First-principles data

HISS gives the (100) surface plane of V₂InYO₈ (space group I4̄m2, #119) (3.5 Å thick) a calculated energy gap of 4.61 eV. DFT-PBEsol gives Ni₃Rh (space group Pmmn, #59) a volume of 11.3 A^3/atom. DFT-r2SCAN predicts that Al₂Ga₂Mn₃ (space group C2/m, #12) has a minimum interatomic distance of 2.605 Å. DFT-r2SCAN predicts that the (11-20) surface of NiAgCu2 (space group R-3m) (5.2 Å film) has a magnetic moment per atom of 0.15 μ_B/atom.